Simulation summary

wurtzite CdSe (space group P63mc), interstitial H by DD-RSH-CAM → H–Se nearest-neighbour bond length for charge +1 1.46 Å, H–Cd nearest-neighbour bond length for charge -1 2.00 Å
monoclinic As₂Se₃, H in an interstitial position by DD-RSH-CAM → H–Se nearest-neighbour bond length for charge +1 1.50 Å, H–As nearest-neighbour bond length for charge -1 1.55 Å